{"formula": "TiRhPtAu", "sg": "I-4m2", "xc": "r²SCAN", "formation energy per atom [eV atom⁻¹]": -0.65}
{"formula": "monoclinic VCrLi2O4", "sg": "C2/m", "xc": "r2SCAN+U", "formation energy per atom [eV atom⁻¹]": -2.44}